Formula & Space group & Case & Theory & Remark & Result \\
\hline
Ag$_2$PtBa$_4$ & C2/m & (110) surface, 4.5 Å slab & HSE06 & doubtful: it includes the strain energy of another functional's geometry & γ$_{surf}$ 0.50 J/m² \\
La$_4$PSbAs$_2$ & Cmmm & - & SevenNet-l3i5 (machine-learned potential) & - & G$_H$ 31.88 GPa; Young's modulus (Voigt–Reuss–Hill average) 82.08 GPa; highest zone-center phonon frequency of the computed cell 211.4 cm⁻¹; ΔH$_{mix}$ relative to La$_4$PAs$_3$ (Cmmm) and La$_4$PSb$_3$ (Cmmm) 8.729 meV per atom; ν$_{VRH}$ 0.287; longitudinal acoustic velocity (polycrystalline average) 4.279 km s⁻¹ \\
Cd$_2$Mg$_2$STe$_3$ & P1 & As substitutional on Te ($\mathrm{As_{Te}}$) (next to 3 Cd and 1 Mg), 1-in-12 replacement & r2SCAN & - & calculated largest spacing between adjacent energy levels near the Fermi level 1.579 eV; calculated highest occupied to lowest unoccupied eigenvalue gap 0.000 eV \\
Sc5Ga2Si & Fmmm & neutral Ga-on-Sc antisite (14-fold site), 32-atom cell & PBEsol & doubtful: it relaxed to a cell whose proportions differ from the given one's by over 8% & DOS near E$_F$ (about ±0.4 eV) 1.016 states/eV per atom \\
InPdBa & C2/m & (001) surface, 11.4 Å slab & r2SCAN & - & calculated VBM–CBM gap 0.00 eV \\
Ru$_2$SrO$_6$ & P$\bar{3}$1m & (10$\bar{1}$1) surface, 6.8 Å slab & r2SCAN & - & conduction band minimum below the vacuum level 4.61 eV \\
ZnCd$_5$Se$_5$Te & Pmm2 & Au substitutional on Cd ($\mathrm{Au_{Cd}}$) (site 5 of 5), 1-in-10 replacement & r2SCAN+D4 & doubtful & net magnetic moment of the simulation cell (spin only) 0.375 μ_B; largest atomic spin magnetic moment 0.099 μ_B \\
CoFeSi & - & (010) surface slab, approx. thickness 7 Å, Hf instead of the outermost Co & PBEsol & - & net magnetic moment μ 0.50 μB/atom \\
Sn$_3$AuBa & I4mm & - & r2SCAN+SOC & doubtful: it includes the strain energy of another functional's geometry & formation enthalpy -0.57 eV/atom \\
CaSrSSe & R3m & neutral Sr-site vacancy ($\mathrm{V_{Sr}}$), 28 atoms/cell & r2SCAN+D4 & doubtful: the moment doesn't fit the electron count, so bands are partly filled on this k-mesh & net magnetic moment of the simulation cell (spin only) 1.792 μ_B; largest atomic spin magnetic moment 0.312 μ_B \\
InSc$_3$N$_4$ & Pmmn & (100) surface, 8.0 Å slab & HSE12 & - & calculated VBM–CBM gap 0.65 eV \\
Cr & Pm-3n & Sb substituting for Cr (14-fold site), 1 in 32 & r2SCAN & - & DOS near E$_F$ (about ±0.4 eV) 0.758 states/eV per atom \\